With r2SCAN, we obtain for the PtAg₆F₁₂(10-11) surface (R-3) (F-terminated, with AgF beneath) a surface energy σ of 0.36 J/m².
Calculations on the InNi₂La₂(110) surface (Pbam) (In-terminated, with Ni beneath) with r2SCAN yield a surface energy σ of 0.95 J/m².
Calculations on the (101) surface of Co4Ni (I4/m) (ending in half a plane of Ni over Co) with r2SCAN yield a surface energy σ of 2.74 J/m².
Calculations on the (110) surface of CaGa (Cmcm) (ending in Ca over Ga) with r2SCAN yield a surface energy σ of 0.80 J/m².
Calculations on the InCo₂Ho(001) surface (Pmma) (In-terminated, with Ho beneath) with r2SCAN yield a surface energy σ of 0.95 J/m².
With r2SCAN+rVV10, we obtain for the TiCe₃Sb₅(10-10) surface (P6₃/mcm) (Ce-terminated, with Sb beneath) a surface energy σ of 0.85 J/m².
With r2SCAN, we obtain for the MoFeN₂(10-14) surface (P6₃/mmc) (N-terminated, with FeMo beneath) a surface energy σ of 2.22 J/m².
With r2SCAN, we obtain for the SnCoY(001) surface (Pnma) (Y-terminated, with Sn beneath) a surface energy σ of 1.55 J/m².
Calculations on the VInF₄(31-1) surface (C2/c) (F-terminated, with F and F beneath) with r2SCAN+U yield a surface energy σ of 0.44 J/m².
Calculations on the (001) surface of stannite Cu2ZnGeSe4 (I-42m) (ending in half a plane of Cu over 2 Se) with r2SCAN yield a surface energy σ of 0.38 J/m².
With r2SCAN+rVV10, we obtain for the TiBa₃S₅(101) surface (I4/mcm) (terminated by half a layer of S, with Ba beneath) a surface energy σ of 0.63 J/m².
Calculations on the Mg₃Sc₆O(0001) surface (R-3m) (terminated by half a layer of O, with 3 Sc beneath) with r2SCAN yield a surface energy σ of 1.08 J/m².
With r2SCAN+rVV10, we obtain for the 2H-tungsten diselenide(0001) surface (Se-terminated, with W beneath) a surface energy σ of 0.19 J/m².
Calculations on the Mo₃U₂Si₄(100) surface (P2₁/c) (Si-terminated, with U beneath) with r2SCAN yield a surface energy σ of 1.66 J/m².
Calculations on the (001) surface of GdOCl (P4/nmm) (ending in Cl over Gd) with r2SCAN yield a surface energy σ of 0.20 J/m².
With r2SCAN, we obtain for the (101) surface of Ti5GaSb2 (I4/mcm) (ending in Ti over Sb) a surface energy σ of 1.65 J/m².
Calculations on the (01-12) surface of calcite-type InBO3 (R-3c) (ending in half a plane of BO over O) with r2SCAN yield a surface energy σ of 1.22 J/m².
Calculations on the TaScCa₂N₄(31-1) surface (P2/m) (TaScCa2N4-terminated, with TaScCa2N4 beneath) with r2SCAN yield a surface energy σ of 1.95 J/m².
Calculations on the SrSnP₂O₈(100) surface (C2/c) (terminated by half a layer of Sr, with O beneath) with r2SCAN yield a surface energy σ of 0.88 J/m².
Calculations on the Be₂MgN₂(0001) surface (P-3m1) (Be-terminated, with N beneath) with r2SCAN yield a surface energy σ of 1.46 J/m².
With r2SCAN, we obtain for a (100) slab of Pb₃O₄ (lead(II,IV) oxide) (P4₂/mbc) (terminated by Pb (out of PbO₂), with 2 O (out of PbO₂) and Pb beneath) a surface energy σ of 0.33 J/m².
Calculations on the bismuth-IV(101) surface (Cmce) (Bi-terminated, with Bi and Bi beneath) with r2SCAN+rVV10 yield a surface energy σ of 0.42 J/m². Experiment gives Bi (phase not stated) a mean surface energy of 0.55 J/m² (523 K).
Calculations on a (110) slab of Rb₂SiF₆ (rubidium fluorosilicate) (Fm-3m) (terminated by 2 F, with Rb₂SiF₂ beneath) with r2SCAN yield a surface energy σ of 0.21 J/m².
Calculations on the NaGe₂VO₆(100) surface (C2/c) (terminated by half a layer of NaV, with O beneath) with r2SCAN+U yield a surface energy σ of 1.10 J/m².